Calculated properties

- reaction Al(CH3)3* → Al(CH3)2* + CH3* on Al-terminated γ-TiAl(110) precovered with 3.7 CH3CH(CH3)O per nm², supercell area of 1.37 nm²: harmonic transition-state theory on r2SCAN+rVV10//rev-vdW-DF2 (remark: the same calculation in rev-vdW-DF2 missed its lab check on clean surfaces' barriers; an adsorbed state may be short-lived; it may split as it lands; the layer rearranges into a higher form than its reference, and a lower one may exist; the search may have missed a lower arrangement of the layer; the barrier may be far too high, as the top wasn't joined to the reactant; no saddle, as the path falls straight to the products; the slab's lower magnetic state isn't used) log10 of the forward rate constant in s⁻¹ (200 °C) 5.9, log10 of the forward rate constant in s⁻¹ (300 °C) 6.5, log10 of the forward rate constant in s⁻¹ (400 °C) 7.0
- amorphous In-Ga-Zn-O (In:Ga:Zn = 1:4:1), Ga atom (bonded to 5 O; 3.03 Å from the defect) at an O vacancy holding two H (charge +2; as one H on metal and a hydroxyl; the missing O was bonded to 2 Ga and 1 Zn; nearest metals Ga at 1.8 Å, Ga at 1.9 Å, Zn at 2.6 Å, Ga at 2.9 Å and Ga at 3.7 Å): r2SCAN (remark: such values missed their lab check; a learned potential made the glass) quadrupole coupling C_Q of ⁷¹Ga -7.7 MHz, field-gradient asymmetry η 0.84
- wurtzite Al0.67Sc0.33N(0001) film sandwiched between two Mo(110) electrodes under short-circuit boundary conditions, 8 cation planes thick, ordered alloy with zigzag chains of the rarer cation, bcc Mo strained to fit the film, abrupt single-domain model, with W in place of the metal of the electrode's first plane at its top interface: TASK on r2SCAN+rVV10 geometries (remark: not checked against measurements) difference between the polarities in the two interfaces' mean electron barrier (polarized up minus down) 0.08 eV
- Ru(EtCp)2 adsorbed on amorphous HfO2 with 6.7 F per nm², coverage 0.84 per nm², intact: HSE06-D3//r2SCAN+rVV10 (remark: not checked against measurements; one small patch, and a learned potential made the glass; the surface is metastable, as it has a lower form) adsorption energy (negative if bound) -1.60 eV
- nitrogen adatom on platinum (100): r2SCAN+rVV10 distance to the nearest Pt atom (at the easiest hop's saddle) 1.85 Å, height above the clean surface's outermost atom (at the easiest hop's saddle) 1.16 Å, Bader charge (at the easiest hop's saddle) -0.57 e, magnitude of its Hirshfeld spin moment (at the easiest hop's saddle) 0.00 μB
- nickel monosilicide (Pnma), carbon-oxygen complex with each atom occupying its own nickel vacancy in an off-centre position, MnP structure, 96-atom host supercell: r2SCAN (remark: the two sharing one site, which wasn't tried, may be lower) C-O distance (in the most stable configuration found) 2.54 Å
- amorphous In-Ga-Zn-O (In:Ga:Zn = 2:1:2), O atom (bonded to 1 In and 2 Ga at 1.83 to 2.15 Å), defect-free, melt-quenched sample 7: r2SCAN with semicore states (remark: such values missed their lab check; a learned potential made the glass) quadrupole coupling C_Q of ¹⁷O 4.87 MHz
- amorphous In-Ga-Zn-O (In:Ga:Zn = 2:1:1), Zn atom (bonded to 4 O; 3.44 Å from the defect) at an O vacancy with one H 3.1 Å away (charge -1; as H on metal; the missing O was bonded to 1 Ga and 2 Zn; the metals nearest to the vacant site are Zn at 1.6 Å, Ga at 1.6 Å, Zn at 2.2 Å, Zn at 2.6 Å and In at 3.3 Å): LAK on r2SCAN geometries (remark: such values missed their lab check; a learned potential made the glass; the structure isn't a minimum in HSE06; it may ionize in a larger cell; metals trap two of the electrons, and in HSE06 such forms are almost never as stable as charge +1) quadrupole coupling C_Q of ⁶⁷Zn -10.5 MHz
- amorphous In-Ga-Zn-O (In:Ga:Zn = 1:1:4), In atom (bonded to 4 O at 2.01 to 2.17 Å), defect-free, melt-quenched sample 6: r2SCAN with semicore states (remark: such values missed their lab check, which had only other elements; a learned potential made the glass) quadrupole coupling C_Q of ¹¹⁵In 317 MHz
- Ir (Fm-3m), adsorbed atomic C on the (111) surface, unreconstructed, with the B step (close-packed, with a triangular microfacet), on the vicinal (332) surface with terraces 12.5 Å wide, one C per 8.1 Å of step, with C at the step, in an hcp hollow, bonded to 1 Ir of the step's edge and 2 Ir of the terrace: PBEsol (remark: not checked against measurements; on a coarse k-mesh; may be a saddle) energy above its best site at the step 0.33 eV
- glassy Hf2Si2O5N2, reaction Si-N + H2 → Si-H + H-N of one molecule with one Si-N bond, at one 1.68 Å bond picked for a low transition state, with the attacked Si bonded to 2 O and 2 N, and the leaving N to 2 Si and 1 Hf at angles of 121° and 128° to the bond: transition-state theory on r2SCAN+rVV10 (remark: not checked against measurements; a learned potential made the glass; other bonds change too; the search is unsure in glasses with a metal; the attacked bond doesn't fully break; no tunnelling or back reaction) log10 of the rate per bond in s⁻¹ (in equilibrium with the gas at 1 bar, 400 °C) -4.9, log10 of the rate per bond in s⁻¹ (in equilibrium with the gas at 1 bar, 900 °C) -0.2
- O vacancy near the Si4O5N2-on-Si(001) interface after F addition to the defect, 0.6 Å from interface 1 on the amorphous Si4O5N2 side: HSE06 (remark: one site in one model) net spin moment (charge state -1) 0.00 μB, length of the F atom's shortest bond, to Si (charge state -1) 1.575 Å, intrinsic atomic orbital (IAO) charge of the F atom (charge state -1) -0.54 e